Computed values

formula; system; theory; remark; shortest adsorbate–surface O–Ta distance [Å]
benzaldehyde adsorbed on bare θ-TaN(0001), ending in Ta; coverage 1.12 per nm², intact; vdW-DF2; the surface is metastable, as it has a lower form; 2.01